Computed values

BeZn5S3Se3 (Cm), neutral vacancy on the S sublattice (V_S) (site 2 of 3), 36-atom supercell, referenced to the pure elements | r²SCAN+rVV10 (remark: doubtful: it includes the strain energy of another functional's geometry) | formation energy: 4.22 eV
Ba3Sc2NbO9 (P-3m1), neutral vacancy on the Sc sublattice (V_Sc), 30-atom supercell, referenced to the pure elements | PBEsol | formation energy: 14.44 eV
Y3PtAl3Si2 (P-62m), neutral Y-on-Al antisite defect (Y_Al), 27-atom supercell, referenced to the pure elements | PET-MAD-S 1.6 (machine-learned potential) | formation energy: 1.20 eV
BaMgGe (P213), neutral vacancy on the Ba sublattice (V_Ba), 24-atom supercell, referenced to the pure elements | r²SCAN+D3(BJ)-ATM (remark: doubtful: it includes the strain energy of another functional's geometry) | formation energy: 3.76 eV